Within r2SCAN+rVV10, RbHgPaCl6 (space group P-31c) is found to have a formation energy of -1.92 eV per atom.

GaNiV2 (space group No. 123) was studied in r2SCAN, where its reflectance (450 nm) equals 53 %, its reflectance (550 nm) equals 53 %, its reflectance (633 nm) equals 56 % and its reflectance (650 nm) equals 56 %.

Within r2SCAN+rVV10, InAgBa2Te5 (space group No. 36) is found to have an electrons per atom (filled shells, In 5p) of 1.8, an electrons per atom (filled shells, Te 5s) of 1.8, a band centre from the valence band top (filled shells, Te 5s) of -10.59 eV, an electrons per atom (filled shells, Te 5p) of 4.8 and a band centre from the valence band top (filled shells, Te 5p) of -2.03 eV.

Within r2SCAN, Co2GaAl (space group Fm-3m) is found to have a states at the Fermi level per eV per atom of its element (Co 3d) of 0.31, a states at the Fermi level per eV per atom of its element (Ga 4s) of 0.007, a states at the Fermi level per eV per atom of its element (Ga 4p) of 0.090 and a states at the Fermi level per eV per atom of its element (Al 3p) of 0.073.